Calculated properties

| formula | symmetry | case | functional | result |
|---|---|---|---|---|
| TaTi3Si3Ge | Pmm2, orthorhombic | - | r2SCAN+rVV10 | DOS near EF (about ±0.4 eV) 0.520 states/eV per atom |
| Mn2CdSi | P4/mmm, tetragonal | point defect In_Si, 25% In-doped | r²SCAN | DOS near EF (about ±0.4 eV) 0.593 states/eV per atom; spin polarization near EF -30.75 %; net spin magnetization integrated over the cell 21.73 Bohr magnetons; largest atomic spin magnetic moment 2.843 Bohr magnetons |
| WMoN2 | R3, rhombohedral | - | PBE | DOS near EF (about ±0.4 eV) 0.450 states/eV per atom |
| RuCo2IrSi8 | Cmmm, orthorhombic | - | revPBE | DOS near EF (about ±0.4 eV) 0.382 states/eV per atom |